At the PBEsol level, the band of the rock of CH2 bonded to C and N (mixed with the rock of CH3 bonded to C; the lower in wavenumber of 2 such; 3 modes per cell) at the reacting site after the step O-H* + Hf(NEtMe)4 → O-Hf(NEtMe)3* + HNEtMe on OH/H-terminated Si(100)-(2×1) (one of each per dimer, all OH on the same side of the dimer row) (A<sub>cell</sub> = 1.2 nm²) (remark: not checked against measurements; the product may have lower forms) shows an IR intensity per cell with the field normal to the surface of 2.0 km/mol.

According to PBEsol, the band of the rock of CH3 bonded to N (mixed with the rock of CH3 bonded to C; the lower in wavenumber of 2 such; 5 modes per cell) at the reacting site after the step N-H* + Hf(NEtMe)4 → N-Hf(NEtMe)3* + HNEtMe on NH<sub>2</sub>-functionalized (101) face of α-cristobalite SiO<sub>2</sub> (4.9 groups/nm²) (A<sub>cell</sub> = 1.6 nm²) (remark: not checked against measurements; one of several forms of this termination; the product may have lower forms) has an IR intensity per cell with the field normal to the surface of 3.3 km/mol.